Computed values

the Ga(OH)₂(H₂O)-NHGa(OH)₂(H₂O) + 2 HF reaction (aqueous, Ga-N cleavage, GaN cluster model) (microsolvated by 3 additional H2O, c(preassociated etchant) = 1 mol/L, entering ligand first adds to the metal center) was studied in ωB97M-V/SMD//B3LYP-D4 (remark: this method missed its lab check; no saddle was found, so a constrained structure stands in for it; includes the metal's uptake of water; the metal may hold too few waters; forms with a further bridge, which can be much lower, were left out), where its Gibbs energy of the third transition state relative to the separated reactants (Ga-N breaks and H transfer, 25 °C) equals 4.1 kJ/mol. Within r²SCAN+rVV10, the reaction MoOCl4 → MoOCl3* + Cl* on disordered RuO2 layer on Ru(0001), with 3.8 OH per nm² (a model of ruthenium's native oxide) (1.57 nm² cell) (remark: a structure isn't fully relaxed; one patch of a glass that a learned potential made) is found to have a Mo-Cl distance at the transition state (a bond that the reaction breaks) of 3.23 Å and a lower bound on the transition state's imaginary frequency of 25 cm-1. Within HSE06 ΔSCF on r²SCAN+rVV10 geometries, a surface Si atom (bonded to H and 3 O; 1.2 Å below the adsorbate-free surface's top heavy atom) beside reacted AlHMe2 (split into C2H6Al (on O) and H (on Si)) on amorphous SiO₂ bearing 4.1 OH groups per square nanometer (adsorbed at an areal density of 0.69/nm²) (remark: its lab check passed, but had no case like this; one small patch, and a learned potential made the glass; the surface is metastable, as it has a lower form; other products may be lower) is found to have a core-level Si 2p3/2 binding energy (from the vacuum level of the adsorbate-free surface, calibrated to one measured line) of 108.52 eV and a core-level Si 2p3/2 binding-energy shift (relative to the substrate's own line) of -0.39 eV. Rh (rhodium) [No. 225] was studied in PBEsol on rescaled r²SCAN geometries (remark: not checked against measurements), where its bulk ballistic conductance per area at 300 K (along [1-10]) equals 2.33 ×10¹⁵ S/m². the gas-phase dissociative electron attachment e⁻ + GaMe3(AsH3) → GaMe2(AsH3) + CH3⁻ was studied in ωB97M-V//ωB97X-D3(BJ) (remark: not checked against measurements), where its thermochemical threshold energy at 0 K equals 3.23 eV. A C atom (bonded to 2 F and 2 C; one of 4 alike) of intact adsorbed octafluorocyclobutane on clean (0001) face of Al₂O₃ in the alpha phase (adsorbed at an areal density of 0.73/nm²) was studied in HSE06 ΔSCF on r²SCAN+rVV10 geometries (remark: its lab check passed, but had no case like this; less sure, as electrons probably drifted into a level that the hole pulls down), where its core-level C 1s binding energy (from the vacuum level of the adsorbate-free surface, calibrated to one measured line) equals 297.30 eV. AuTlSb (gold thallium antimonide) [No. 33] (DFT-r2SCAN optimised structure, c0 < a0 < b0) was studied in r²SCAN with spin–orbit coupling (remark: without dispersion, so weakly bound layers or chains may lie too far apart), where its ballistic conductance per area (across the (001) plane) equals 0.0871 ×10¹⁵ S/m², its ballistic conductance per area (across the (100) plane) equals 0.0807 ×10¹⁵ S/m², its ballistic conductance per area (across the (010) plane) equals 0.124 ×10¹⁵ S/m², its ballistic conductance per area (across the (110) plane) equals 0.0949 ×10¹⁵ S/m², its ballistic conductance per area (across the (101) plane) equals 0.0921 ×10¹⁵ S/m² and its ballistic conductance per area (across the (011) plane) equals 0.101 ×10¹⁵ S/m². The reaction Si-CH3 + HCl → Si-Cl + CH4 of one molecule with one Si-CH3 bond in a-SiC:H with 42 at.% H (modeled as Si₄₀C₄₄H₆₀) (at one 1.89 Å bond picked as typical, with the attacked Si bonded to 3 C and 1 Si, and the leaving C to 3 H and 1 Si at angles of 107°, 107° and 119° to the bond, before the molecule comes) was studied in r²SCAN+rVV10 (remark: the glass is a bond-switching model), where its Bader charge of the attacked Si equals 2.02 e and its Bader charge of the leaving C equals -0.74 e.